Computed values

When C$_{2}$F$_{4}$ (space group P2$_{1}$/c) is calculated with r2SCAN+rVV10, the atomic volume is 11.6 Å3/atom. When the (01-11) surface of Li6MgZnP (space group P3m1) is calculated with r²SCAN, the surface energy γ is 0.55 J m⁻². When TaNbIr (space group I4mm) is calculated with r²SCAN, the ΔE$_{f}$ is -0.33 eV atom⁻¹. We ran HSE on Ca$_{2}$MgSc$_{2}$HfO$_{8}$ (space group P2$_{1}$/c) and found that its calculated E$_{gap}$ is 5.36 eV. When YPd2P2 (space group I4/mmm) is calculated with r²SCAN, the magnetization M is 0.00 μ_B/atom. We ran HSE06 with independent particles on BiCu$_{2}$SbS$_{4}$ (space group Pmn2$_{1}$) (wavelength: 1550) and found that its HSE06 absorption coefficient at 1550 nm is 0 per μm and its HSE06 high-frequency dielectric constant in the independent-particle approximation is 10.14. When NaCu$_{2}$VO$_{4}$ (space group C2/c) is calculated with r²SCAN, the shear modulus G is 19 GPa and the E is 49 GPa. When ordered Sn$_{0.5}$Si$_{0.5}$I$_{4}$ (space group P2$_{1}$3) is calculated with r2SCAN+rVV10, the shear modulus G is 5 GPa and the E is 13 GPa.